Calculated properties

When HfZr3Se8 [P-4m2] is calculated with DFT-PBEsol (remark: doubtful: the gap is so narrow that the bands may be inverted), the m_h* (harmonic average over directions) is 0.236 m_e.
When AlAu6Pd [I4/mmm, #139] is calculated with DFT-PBEsol, the bulk elastic modulus is 172 GPa.
We ran WC on CrSi2 [P4/mmm] (remark: not the ground state) and found that its mean density of states in a window of roughly ±0.2 eV centred on E_F is 0.593 states/eV per atom, its ⟨v_F⟩ is 3.209 10⁵ m/s, its spin polarisation near the Fermi level is -22.86 % and its highest spin moment of any atom is 1.371 μ_B.
When PbCaBa [P4/nmm, #129] is calculated with GW (G0W0@r²SCAN), the computed E_gap is 0.77 eV.
We ran HSE06+D3 on AsNS2F6 [C2/m, #12] and found that its computed E_gap is 3.55 eV.
When Cu3Co5 [R-3m, #166] (+1.5% (0001) biaxial strain) is calculated with DFT-r2SCAN, the mean density of states in a window of roughly ±0.2 eV centred on E_F is 0.707 states/eV per atom, the spin polarisation near the Fermi level is -59.42 % and the highest spin moment of any atom is 1.921 μ_B.
When Hg2SnSTe2 [P-3m1, #164] is calculated with mBEEF (remark: doubtful: it includes the strain energy of another functional's geometry), the formation energy per atom is -0.06 eV atom⁻¹.
When Ca2GeO4 [Ama2, #40] is calculated with DFT (LDA), the computed minimum direct band gap is 3.477 eV.
We ran DFT-r2SCAN on Ge2SnS2Te [I4/mmm, #139] and found that its mean atomic volume is 24.8 Å³/atom.
We ran r²SCAN+rVV10 on Sn2InAu4Sb [Pmm2, #25] and found that its computed E_gap is 0.00 eV.
When Pb2AlTaO6 [R-3] is calculated with r²SCAN+rVV10, the mean atomic volume is 15.3 Å³/atom.
When SnTi3 [Pm-3m, #221] (keeping the Sc3Sn lattice) is calculated with LDA (VWN), the mean density of states in a window of roughly ±0.2 eV centred on E_F is 1.983 states/eV per atom, the ⟨v_F⟩ is 1.524 10⁵ m/s and the highest spin moment of any atom is 0.000 μ_B.
When NiPtFe3Cu [Pm, #6] is calculated with DFT-PBEsol, the mean atomic volume is 11.9 Å³/atom.
When Sc2S3 [Fddd, #70] (at 0.5 GPa) is calculated with DFT-HSE06, the computed E_gap is 1.97 eV. Experiment gives Sc2S3 (Fddd) at ambient pressure a band gap of 2.8 eV.
We ran WC on AlYCu2 [Fm-3m] (on the lattice of AlYAg2) and found that its mean density of states in a window of roughly ±0.2 eV centred on E_F is 0.459 states/eV per atom and its ⟨v_F⟩ is 6.061 10⁵ m/s.
When Li2CuCl3 [I4/mmm] is calculated with DFT-PBEsol, the mean atomic volume is 16.0 Å³/atom.